First-principles data

Within GGA-PBEsol, tetragonal Mo2RhTi2 (I4/mmm) is found to have a softest optical mode frequency at q = 0 (negative if unstable) of 125.6 cm-1.